Q: What does SevenNet-0 (machine-learned potential) give for Zn3InBiSe6 in R3?
A: The bulk elastic modulus is 29 GPa.

Task: estimate the r²SCAN result for HfNbF6 in Fm-3m ((111) plane strained biaxially by +1%).
Answer: calculated band-gap energy 0.00 eV

Task: estimate the DFT-LDA result for Ag2CuIn in P3m1 (remark: doubtful: it includes the strain energy of another functional's geometry).
Answer: E_form 0.14 eV atom⁻¹

Task: estimate the PET-OMat-S (machine-learned potential) result for cobalt digermanide (CoGe2) in C2/m.
Answer: mean atomic volume 14.8 Å³ per atom

Q: What does GGA-PBEsol give for Rb4TaNb3N8 in P-4?
A: The mean atomic volume is 19.2 Å³ per atom.

Q: What does r²SCAN give for GdY3Al4O12 in Pm?
A: The E_form is -3.63 eV atom⁻¹.

Q: What does TPSSh give for gadolinium orthogallate (GdGaO3) in Pm-3m?
A: The net magnetization is 1.40 Bohr magnetons per atom.

Task: estimate the v2-sregTM result for Sc2NiGaO6 in R3 (in the unit cell of Sc2NiAlO6).
Answer: net magnetization 0.10 Bohr magnetons per atom